crystal & space group & system & method & remark & result \\
\hline
ScAl7O12 & R-3 & - & r2SCAN & - & K_0 245 GPa \\
(112)-oriented SnCoMn2 surface & Imm2 & - & RPBE & relaxed again to an a axis 9% longer than its try's & adsorption energy of atomic hydrogen at the GGA-RPBE level -0.64 eV; adsorption energy of atomic sulfur at the GGA-RPBE level -1.94 eV; ΔE_H* − ΔE_S* (RPBE) 1.30 eV \\
ZnNa2SiO4 & Pc & - & DD-r²SCANH with spin-orbit coupling & - & DD-r²SCANH direct–fundamental gap difference E_g,dir − E_g 0.17 eV \\
Hf4Bi2N3 & R-3m & - & r2SCAN & - & V/N 17.4 A^3/atom \\
Sc8C3N & R-3m & - & r2SCAN & - & D_calc 3.30 g cm⁻³; formation energy ΔE_cp relative to the most competing phases -1 meV atom⁻¹; energy of cohesion 5.79 eV per atom; N(E_F) 0.41 per eV per atom \\
Al4B6O15 & R3 & - & r2SCAN & - & K_0 113 GPa \\
CoFeB8 & P2/m & - & r2SCAN & - & magnetic moment 0.15 μB per atom \\
Ni2CuAl3 & Cmmm & neutral Cu vacancy, Cu-rich & r2SCAN & - & defect formation energy 0.40 eV \\